{"compound": "α-quartz SiO2", "system": "complex of a H interstitial and a Sn-on-Si substitution, charge 0, spin 1/2, about C1 symmetry, nucleus: O with 2 Si at 1.62 Å, 2.97 Å from the atom with the most spin", "method": "r²SCAN on HSE06 geometries", "quadrupole coupling eQVzz/h of ¹⁷O [MHz]": -5.21, "net spin on the atom (in its Voronoi cell) [electrons]": 0.078}
{"compound": "m-HfO2", "system": "complex of a Si-on-Hf substitution and a C-on-O substitution, charge +1, spin 1/2, on the O site with 4 Hf at a mean 2.20 Å, about C1 symmetry, nucleus: O with 1 C at 1.44 Å and 3 Hf at 2.12 to 2.37 Å, 1.44 Å from the atom with the most spin", "method": "r²SCAN on HSE06 geometries", "remark": "this charge is never the stable one", "quadrupole coupling eQVzz/h of ¹⁷O [MHz]": -7.33, "net spin on the atom (in its Voronoi cell) [electrons]": 0.109}
{"compound": "InGaZnO4", "space_group": "P2/m", "system": "complex of a N-on-O substitution and an Al-on-Zn substitution, Ga and Zn ordered in rows, charge +1, spin 1/2, on the O site with 2 Ga and 2 Zn at a mean 2.03 Å, about Cs symmetry, nucleus: O with 2 Ga at 1.89 to 2.17 Å and 2 Zn at 1.96 to 1.99 Å, 2.81 Å from the atom with the most spin, mean of 2 alike", "method": "PBEsol on HSE06 geometries", "remark": "the sign means little, as η is near 1", "quadrupole coupling eQVzz/h of ¹⁷O [MHz]": 2.55}
{"compound": "monoclinic ZrO2", "system": "zirconium–oxygen divacancy, charge -1, spin 1/2, on the O site with 3 Zr at a mean 2.09 Å, about C1 symmetry, nucleus: O with 4 Zr at 2.16 to 2.29 Å, 2.76 Å from the atom with the most spin", "method": "r²SCAN on HSE06 geometries", "remark": "this charge is never the stable one", "quadrupole coupling eQVzz/h of ¹⁷O [MHz]": -0.83, "net spin on the atom (in its Voronoi cell) [electrons]": 0.021}
{"compound": "alpha-Al2O3", "system": "Ga-on-Al substitution, charge -1, spin 1/2, about C3 symmetry, nucleus: O with 3 Al at 1.81 to 1.92 Å, 2.26 Å from the atom with the most spin, mean of 3 alike", "method": "r²SCAN on HSE06 geometries", "remark": "this charge is never the stable one", "quadrupole coupling eQVzz/h of ¹⁷O [MHz]": 2.24, "net spin on the atom (in its Voronoi cell) [electrons]": 0.038}
{"compound": "rutile TiO2", "space_group": "P42/mnm", "system": "interstitial H next to interstitial H, charge 0, spin 1, about C1 symmetry, nucleus: O with 3 Ti at 1.88 to 2.03 Å, 2.03 Å from the atom with the most spin", "method": "PBEsol on HSE06 geometries", "remark": "the sign means little, as η is near 1", "quadrupole coupling eQVzz/h of ¹⁷O [MHz]": 0.90}
{"compound": "wurtzite ZnO", "space_group": "P63mc", "system": "Sn on Zn's site next to a vacancy of Zn, charge +2, spin 1, about Cs symmetry, nucleus: O with 3 Zn at 2.00 to 2.02 Å, with the most spin, mean of 2 alike", "method": "r²SCAN on HSE06 geometries", "quadrupole coupling eQVzz/h of ¹⁷O [MHz]": -7.60, "net spin on the atom (in its Voronoi cell) [electrons]": 0.606}
{"compound": "zircon-type HfSiO4", "system": "oxygen–hafnium divacancy, charge -3, spin 1/2, about Cs symmetry, nucleus: O with 1 Si at 1.60 Å and 1 Hf at 1.97 Å, 4.0 Å from the atom with the most spin", "method": "r²SCAN on HSE06 geometries", "quadrupole coupling eQVzz/h of ¹⁷O [MHz]": -3.39, "net spin on the atom (in its Voronoi cell) [electrons]": 0.019}
{"compound": "ZrSiO4", "space_group": "I41/amd", "system": "vacancy of O, charge -1, spin 1/2, about Cs symmetry, nucleus: O with 1 Si at 1.61 Å and 2 Zr at 2.20 to 2.21 Å, 2.21 Å from the atom with the most spin, mean of 2 alike", "method": "HSE06", "remark": "the sign means little, as η is near 1", "quadrupole coupling eQVzz/h of ¹⁷O [MHz]": -2.81, "field-gradient asymmetry η": 0.94}
{"compound": "bixbyite In2O3", "space_group": "Ia-3", "system": "Ni-on-In substitution, charge -1, spin 1, on the In site with 6 O at a mean 2.18 Å, about S6 symmetry, nucleus: O with 3 In at 2.11 to 2.19 Å and 1 Ni at 2.15 Å, 2.15 Å from the atom with the most spin, mean of 6 alike", "method": "r²SCAN on HSE06 geometries", "quadrupole coupling eQVzz/h of ¹⁷O [MHz]": 1.38, "net spin on the atom (in its Voronoi cell) [electrons]": 0.044}
{"compound": "alpha-quartz GeO2", "space_group": "P3121", "system": "H interstitial, charge 0, spin 1/2, about C1 symmetry, nucleus: O with 2 Ge at 1.74 to 1.82 Å, 1.82 Å from the atom with the most spin", "method": "DD-PBE0 on HSE06 geometries", "remark": "this charge is never the stable one; the sign means little, as η is near 1", "quadrupole coupling eQVzz/h of ¹⁷O [MHz]": 6.21}